Computed values

* HfRuGa2 (Cmcm): r2SCAN+rVV10 calculated energy band gap 0.00 eV